According to r2SCAN, Cu₂MgGeSe₄ (I4̄) has a (001) surface energy (lowest-energy termination) of 0.51 J/m^2 and an electron work function ϕ of the (001) facet in its energetically favoured termination of 5.67 eV.
At the r2SCAN level, Fe₆GeAs (P6̄m2) shows a shear modulus of 52 GPa and an elastic modulus (E) of 138 GPa.
According to r2SCAN+rVV10, BaZrSn (P4/nmm) has a shear modulus of 17 GPa and an elastic modulus (E) of 44 GPa.
At the r2SCAN+rVV10 level, the (101) surface of TlLaMgTeO6 (P4/nmm) shows a surface energy σ of 1.09 J/m^2.